First-principles data

CuLaMgZn(110) (space group F-43m, No. 216), 7.3 Å thick film by r2SCAN+D4+SOC → calculated band gap 0.00 eV
AsScTe (space group Pnma, No. 62) by HISS → calculated band gap 0.67 eV
hexagonal ditantalum nitride(11-20) (space group P-31m, No. 162), 5.3 Å thick film by DFT-HSE06 → calculated band gap 0.00 eV; vs experiment: bulk Ta2N (hexagonal, P63/mmc): band gap = 0 eV (metallic, no gap)
AcHO$_2$(100) (space group P2$_1$/m, No. 11), 17.3 Å thick film by DFT-HSE06 → calculated band gap 4.26 eV